{"compound": "Tl2MnSnTe4", "space_group": "I-42m", "method": "N12", "remark": "not the ground state", "largest spin moment on one atom [μB]": 4.108}
{"compound": "Cs4RhO4", "space_group": "I4/m", "system": "point defect F_O, substituted fraction x = 1/16", "method": "DFT (PBEsol)", "remark": "not the ground state", "largest spin moment on one atom [μB]": 1.355}
{"compound": "strontium metatantalate", "space_group": "Pnma", "system": "point defect Re_Ta, substituted fraction x = 1/8", "method": "r2SCAN meta-GGA", "remark": "doubtful: differences from other cells or methods may come from unequal k-meshes, smearings or other settings", "largest spin moment on one atom [μB]": 1.032}
{"compound": "Li3Ce2C4O12F", "space_group": "P6_3/mmc", "method": "MGGAC", "largest spin moment on one atom [μB]": 1.021}
{"compound": "Ni3Sb4O6F6", "space_group": "I-43m", "method": "r2SCAN meta-GGA", "remark": "not the ground state", "largest spin moment on one atom [μB]": 1.754}
{"compound": "CsVMo2O8(10-10) surface", "space_group": "P-3m1", "system": "t_film = 9.8 Å", "method": "v2-sregTM", "largest spin moment on one atom [μB]": 0.890}
{"compound": "K2Li2SSe", "space_group": "P4mm", "system": "neutral point defect V_K (14-fold site), 24-atom simulation cell", "method": "r2SCAN meta-GGA", "largest spin moment on one atom [μB]": 0.128}
{"compound": "B1 neodymium phosphide", "method": "PBEsol+D3", "largest spin moment on one atom [μB]": 3.116, "experimental value": "ordered moment = 1.8 μB (cubic, for Nd, 4.2 K)"}